DFT results

We ran LAK on r2SCAN geometries on an O atom (bonded to 4 In; 3.08 Å from the defect) at an O vacancy (charge 0; the missing O was bonded to 3 In; nearest metals In at 1.7 Å, In at 2.0 Å, In at 2.6 Å, In at 3.8 Å and In at 3.8 Å) in In2O3 (amorphous) (remark: such values missed their lab check; a learned potential made the glass; it may ionize in a larger cell) and found that its NQCC C_Q for ¹⁷O is -1.74 MHz. We ran HSE06 on r2SCAN geometries on an O atom (bonded to 1 In, 1 Ga and 2 Zn; 2.59 Å from the defect) at an O vacancy holding one H (charge +1; as H on metal; the missing O was bonded to 1 Ga and 3 Zn; nearest metals Ga at 1.7 Å, Zn at 2.1 Å, Zn at 2.1 Å, Zn at 2.3 Å and Ga at 3.0 Å) in amorphous In-Ga-Zn-O (In:Ga:Zn = 1:3:2) (remark: such values missed their lab check; a learned potential made the glass) and found that its NQCC C_Q for ¹⁷O is -3.60 MHz. When an O atom (bonded to 1 In, 1 Ga and 1 Zn; 3.09 Å from the defect) at interstitial H (charge -1; as H on metal; nearest metals Ga at 1.6 Å, In at 2.6 Å, Zn at 2.7 Å, In at 3.4 Å and Ga at 3.6 Å) in a-InGaZnO4 at a low density of 4.75 g/cm³ is calculated with HSE06 on r2SCAN geometries (remark: such values missed their lab check; a learned potential made the glass; usually not the lowest form at this charge; the sign means little, as η is near 1), the NQCC C_Q for ¹⁷O is 5.71 MHz. We ran DFT (r2SCAN) on an O atom (bonded to 2 In, 1 Ga and 1 Zn; 3.48 Å from the defect) at interstitial H (charge +1; as a hydroxyl; nearest metals Zn at 2.3 Å, Ga at 2.5 Å, In at 2.7 Å, Zn at 2.8 Å and Ga at 3.0 Å) in amorphous In-Ga-Zn-O (In:Ga:Zn = 1:2:1) (remark: such values missed their lab check; a learned potential made the glass; includes a lasting rearrangement of the glass) and found that its NQCC C_Q for ¹⁷O is 1.32 MHz and its quadrupole asymmetry parameter η is 0.77. When an O atom (bonded to 4 Zn at 1.95 to 2.03 Å) in a-GaZnO (Ga:Zn = 1:5) (defect-free, melt-quenched sample 2) is calculated with DFT (r2SCAN) (remark: such values missed their lab check; a learned potential made the glass; the sign means little, as η is near 1), the NQCC C_Q for ¹⁷O is -2.26 MHz and the quadrupole asymmetry parameter η is 0.91. We ran DFT (r2SCAN) on an O atom (bonded to 4 Zn; 3.28 Å from the defect) at an O vacancy holding two H (charge +2; as one H on metal and a hydroxyl; the missing O was bonded to 1 Ga and 2 Zn; nearest metals Ga at 1.8 Å, Zn at 1.9 Å, Zn at 2.9 Å, Ga at 3.3 Å and Zn at 3.4 Å) in amorphous In-Ga-Zn-O (In:Ga:Zn = 1:1:4) (remark: such values missed their lab check; a learned potential made the glass) and found that its NQCC C_Q for ¹⁷O is 1.42 MHz and its quadrupole asymmetry parameter η is 0.66. We ran HSE06 on r2SCAN geometries on an O atom (neighbours Ga at 1.89 Å (which has 4 O), Ga at 1.92 Å (5 O), Ga at 2.08 Å (5 O), In at 2.30 Å (6 O); 2.45 Å from the defect) at an O vacancy holding two H (charge 0; as two H on metals; the missing O was bonded to 1 In and 2 Ga; nearest metals Ga at 1.9 Å, Ga at 2.0 Å, In at 2.2 Å, In at 3.2 Å and Ga at 3.2 Å) in a-InGaO (In:Ga = 1:1) (remark: such values missed their lab check; a learned potential made the glass; the sign means little, as η is near 1) and found that its NQCC C_Q for ¹⁷O is -3.01 MHz and its quadrupole asymmetry parameter η is 0.88. When an O atom (bonded to 2 In and 3 Zn; 3.37 Å from the defect) at an O vacancy holding two H (charge +2; as one H on metal and a hydroxyl; the missing O was bonded to 2 In and 1 Zn; nearest metals Zn at 1.9 Å, In at 2.0 Å, In at 2.3 Å, In at 3.2 Å and In at 3.4 Å) in a-InZnO (In:Zn = 1:1) is calculated with HSE06 on r2SCAN geometries (remark: such values missed their lab check; a learned potential made the glass), the NQCC C_Q for ¹⁷O is 1.30 MHz. When an O atom (bonded to 3 In and 1 Zn; 3.89 Å from the defect) at an O vacancy holding one H (charge +1; as H on metal; the missing O was bonded to 4 In; nearest metals In at 2.2 Å, In at 2.3 Å, In at 2.5 Å, In at 2.7 Å and Zn at 2.9 Å) in amorphous In-Zn oxide (In:Zn = 5:1) is calculated with DFT (r2SCAN) (remark: such values missed their lab check; a learned potential made the glass), the NQCC C_Q for ¹⁷O is 1.82 MHz and the quadrupole asymmetry parameter η is 0.66. We ran HSE06 on r2SCAN geometries on an O atom (bonded to 3 In at 2.05 to 2.15 Å) in amorphous In-Ga-Zn-O (In:Ga:Zn = 3:1:2) (defect-free, melt-quenched sample 5) (remark: such values missed their lab check; a learned potential made the glass) and found that its NQCC C_Q for ¹⁷O is 5.94 MHz. When an O atom (bonded to 1 In, 1 Ga and 1 Zn; 3.63 Å from the defect) at an O vacancy (charge +2; the missing O was bonded to 1 In, 1 Ga and 1 Zn; nearest metals Ga at 2.1 Å, Zn at 2.1 Å, In at 2.3 Å, In at 3.7 Å and In at 3.8 Å) in amorphous In-Ga-Zn-O (In:Ga:Zn = 2:1:1) is calculated with HSE06 on r2SCAN geometries (remark: such values missed their lab check; a learned potential made the glass), the NQCC C_Q for ¹⁷O is 4.23 MHz. We ran HSE06 on r2SCAN geometries on an O atom (bonded to 3 Ga; 2.42 Å from the defect) (the higher in coupling of 2 such) at an O vacancy holding one H (charge -1; as H on metal; the missing O was bonded to 3 Ga; nearest metals Ga at 1.3 Å, Ga at 1.8 Å, Ga at 2.5 Å, Ga at 3.0 Å and Ga at 3.1 Å) in Ga2O3 (amorphous) (remark: such values missed their lab check; a learned potential made the glass; metals trap two of the electrons, and in HSE06 such forms are almost never as stable as charge +1) and found that its NQCC C_Q for ¹⁷O is 5.86 MHz. When an O atom (bonded to 1 In and 2 Ga at 1.84 to 2.18 Å) in amorphous In-Ga oxide (In:Ga = 3:1) (defect-free, quenched sample 3) is calculated with HSE06 on r2SCAN geometries (remark: such values missed their lab check; a learned potential made the glass), the NQCC C_Q for ¹⁷O is 4.00 MHz. We ran HSE06 on r2SCAN geometries on an O atom (bonded to 1 In, 1 Ga and 1 Zn; 2.89 Å from the defect) at interstitial H (charge +1; as a hydroxyl; nearest metals Ga at 2.4 Å, In at 2.5 Å, Ga at 2.7 Å, Ga at 2.8 Å and In at 3.2 Å) in amorphous In-Ga-Zn-O (In:Ga:Zn = 2:2:1) (remark: such values missed their lab check; a learned potential made the glass; the sign means little, as η is near 1) and found that its NQCC C_Q for ¹⁷O is 4.83 MHz. When an O atom (bonded to 2 In and 2 Ga; 3.96 Å from the defect) at an O vacancy holding one H (charge +1; as H on metal; the missing O was bonded to 3 In and 1 Ga; nearest metals In at 2.1 Å, Ga at 2.2 Å, In at 2.3 Å, In at 2.7 Å and Zn at 3.0 Å) in amorphous In-Ga-Zn-O (In:Ga:Zn = 4:1:1) is calculated with HSE06 on r2SCAN geometries (remark: such values missed their lab check; a learned potential made the glass), the NQCC C_Q for ¹⁷O is 4.20 MHz. We ran HSE06 on r2SCAN geometries on an O atom (bonded to 2 In and 1 Ga; 3.88 Å from the defect) at interstitial H (charge -1; as a hydroxyl; nearest metals Ga at 2.4 Å, Ga at 2.4 Å, Ga at 2.5 Å, In at 2.7 Å and In at 2.9 Å) in amorphous In-Ga-Zn oxide (In:Ga:Zn = 1:4:1) (remark: such values missed their lab check; a learned potential made the glass; metals trap two of the electrons, and in HSE06 such forms are almost never as stable as charge +1; includes a lasting rearrangement of the glass; the sign means little, as η is near 1) and found that its NQCC C_Q for ¹⁷O is -5.47 MHz. We ran LAK on r2SCAN geometries on an O atom (bonded to 2 In and 1 Zn; 2.85 Å from the defect) at an O vacancy holding one H (charge +1; as H on metal; the missing O was bonded to 2 In and 2 Zn; nearest metals In at 2.0 Å, Zn at 2.2 Å, In at 2.3 Å, Zn at 2.6 Å and In at 3.4 Å) in amorphous In-Ga-Zn oxide (In:Ga:Zn = 4:2:3) (remark: such values missed their lab check; a learned potential made the glass) and found that its NQCC C_Q for ¹⁷O is 5.72 MHz. When an O atom (bonded to 4 Zn at 1.91 to 2.06 Å) in a-InZnO (In:Zn = 1:5) (defect-free, melt-quenched sample 2) is calculated with DFT (r2SCAN) (remark: such values missed their lab check; a learned potential made the glass), the NQCC C_Q for ¹⁷O is -2.01 MHz and the quadrupole asymmetry parameter η is 0.84. When an O atom (bonded to 1 Ga and 2 Zn; 3.61 Å from the defect) at an O vacancy (charge +2; the missing O was bonded to 2 Ga and 2 Zn; nearest metals Zn at 1.6 Å, Zn at 2.1 Å, Ga at 2.4 Å, Ga at 2.9 Å and Zn at 3.1 Å) in a-GaZnO (Ga:Zn = 1:2) is calculated with DFT (r2SCAN) (remark: such values missed their lab check; a learned potential made the glass; includes a lasting rearrangement of the glass), the NQCC C_Q for ¹⁷O is 4.89 MHz and the quadrupole asymmetry parameter η is 0.17. We ran LAK on r2SCAN geometries on an O atom (bonded to 4 Ga; to 3 Ga without the defect; 3.41 Å from the defect) at an O vacancy holding one H (charge -1; as H on metal; the missing O was bonded to 3 Ga; nearest metals Ga at 1.5 Å, Ga at 1.7 Å, Ga at 1.9 Å, Ga at 3.3 Å and Ga at 3.5 Å) in amorphous Ga-Zn oxide (Ga:Zn = 5:1) (remark: such values missed their lab check; a learned potential made the glass; metals trap two of the electrons, and in HSE06 such forms are almost never as stable as charge +1) and found that its NQCC C_Q for ¹⁷O is -1.60 MHz. We ran HSE06 on r2SCAN geometries on an O atom (bonded to 2 In and 1 Ga; 3.03 Å from the defect) at interstitial H (charge +1; as a hydroxyl; nearest metals Ga at 2.5 Å, In at 2.6 Å, In at 2.6 Å, In at 2.9 Å and In at 2.9 Å) in a-InGaO (In:Ga = 1:2) (remark: such values missed their lab check; a learned potential made the glass; includes a lasting rearrangement of the glass) and found that its NQCC C_Q for ¹⁷O is 5.05 MHz. When an O atom (bonded to 3 Ga; 3.17 Å from the defect) at an O vacancy holding one H (charge +1; as H on metal; the missing O was bonded to 1 In and 3 Ga; nearest metals Ga at 2.0 Å, In at 2.3 Å, Ga at 2.4 Å, Ga at 2.9 Å and In at 3.6 Å) in amorphous In-Ga oxide (In:Ga = 1:5) is calculated with HSE06 on r2SCAN geometries (remark: such values missed their lab check; a learned potential made the glass), the NQCC C_Q for ¹⁷O is 6.75 MHz. We ran r2SCAN with semicore states on an O atom (bonded to 2 In and 2 Zn at 1.91 to 2.36 Å) in a-InZnO (In:Zn = 1:2) (defect-free, melt-quenched sample 1) (remark: such values missed their lab check; a learned potential made the glass) and found that its NQCC C_Q for ¹⁷O is 2.27 MHz. When an O atom (bonded to 2 In and 2 Zn at 1.99 to 2.20 Å) in amorphous In-Zn oxide (In:Zn = 1:3) (defect-free, quenched sample 1) is calculated with HSE06 on r2SCAN geometries (remark: such values missed their lab check; a learned potential made the glass), the NQCC C_Q for ¹⁷O is 2.38 MHz.